ordered Mg0.5Cd0.5Te in I-42d, temperature: 300
functional: r²SCAN
max. principal κL (300 K, BTE, r2SCAN): 5.09 W/(m·K)
direction-averaged phonon thermal conductivity of the isotopically pure crystal at 300 K from the Boltzmann transport equation with r2SCAN: 5.18 W/(m·K)
four-phonon scattering fraction for heat-carrying modes at 300 K from the Boltzmann transport equation with r2SCAN: 20.1 %
MFP below which phonons contribute 50% of κ_lat at 300 K (r²SCAN, BTE): 194.0 nm
lattice thermal conductivity along the a axis at 300 K from the Boltzmann transport equation with r2SCAN: 5.08 W/(m·K)
BTE-calculated b-direction phonon thermal conductivity κph at 300 K in r2SCAN: 5.08 W/(m·K)

gamma-TaON
functional: r²SCAN
mass density: 8.68 g/cm3
decomposition energy (negative if stable): 42 meV/atom
cohesive energy: 7.33 eV atom⁻¹

DyCu6O8Cl in Fm-3m
functional: r²SCAN
formation energy from the elements: -1.29 eV atom⁻¹

Cd2BeO3 in Cmc21
functional: HSE06
formation energy from the elements: -1.58 eV atom⁻¹

AgHg2GaS4 in I-42m
functional: vdW-DF-cx
total magnetic moment per atom: 0.00 Bohr magnetons per atom

NbO(AsO4) in P4/n, carriers: electrons
functional: HSE06
smallest vertical energy difference, up to 5 eV, between the electron band and the next band near the conduction band edge in HSE06: 0.50 eV

TiTaO4 in I41md
functional: r2SCAN+DMFT at 600 K with no U on the anions
photon energy at α = 5 × 10⁴ cm⁻¹ for an insulator in DMFT: 1.5 eV
solar-weighted absorptance of the 200-nm-thick insulator film from dynamical mean-field theory: 48 %
optical absorption coefficient α at λ = 633 nm (DMFT): 4.9 per μm
R(633 nm) from DMFT: 17 %

Tb2Al (112) surface in Pnma
functional: r²SCAN
workfunction: 3.28 eV

Y2ScN3 in P-3m1
functional: B3LYP
total (electronic + ionic) dielectric constant: 69.8

AgCdGaTe3 in Cm
functional: HSE06
theoretical energy band gap: 0.70 eV

Sr3Ag6Cd5 (011) surface in Immm
functional: r²SCAN
E_surf: 0.69 J m⁻²

starovaite (KCu5V3O13)
functional: Meep, on r2SCAN+U with the gap of HSE06
extinction ratio of the wire grid at 193 nm: 33.9 dB
transmittance of the wire-grid polariser at a wavelength of 193 nm: 28 %

In2TiO5 in Pnma
functional: DD-r2SCANH with spin-orbit coupling
DD-r²SCANH direct–fundamental gap difference Eg,dir − Eg: 0.02 eV

TiO2-II in Pbcn, (110) surface
functional: r²SCAN
E_surf: 1.12 J m⁻²
observed: TiO2 (rutile, P42/mnm): mean surface energy 2.2 J/m² (anhydrous surface)

LiSi2P3 in Cc
functional: HSE06
theoretical energy band gap: 1.46 eV

Pb2EuI6 in R-3m
functional: r2SCAN+rVV10
mass density: 5.73 g/cm3
decomposition energy (negative if stable): 4 meV/atom
cohesive energy: 3.03 eV atom⁻¹

ordered Mg0.75Cd0.25Rh (01-15) surface in R-3m
functional: r²SCAN
E_surf: 1.76 J m⁻²

CuZnGa4 in I4/mcm
functional: G0W0 from r2SCAN
τe at 2 eV (G₀W₀): 16.2 fs
electron inelastic mean free path λ at 2 eV in the G0W0 approximation: 16.7 nm
electron inelastic mean free path λ at 5 eV in the G0W0 approximation: 3.42 nm
hot-hole lifetime at 2 eV (G0W0): 13.0 fs
hot-hole inelastic mean free path λh at 2 eV from one-shot GW: 10.5 nm

Mg2ScCr3S8 in R-3m
functional: r²SCAN
bulk modulus B: 83 GPa

MgPd5Te (100) surface in P4/mmm
functional: PBEsol
workfunction: 4.60 eV

Ni8AlSi2 in Immm
functional: r²SCAN
volume per atom: 11.0 Å³ per atom

Pr2Rh2Cu in Cmce
functional: PBEsol
shear modulus G: 27 GPa
modulus of elasticity in tension: 74 GPa

CaAg10Zn2 in Fmmm
functional: r2SCAN with the coupling to phonons
γ (r2SCAN, with SOC correction if any): 11.72 mJ/(mol K²)

TaNb3In2C2 in P3m1
functional: r²SCAN
energy width of the hyperbolic regime: 0.00 eV
metric chroma (C*): 5
color coordinate L*: 74
redness (a*): 2
CIELAB b*: -4
minimum plasma energy over polarizations: 3.10 eV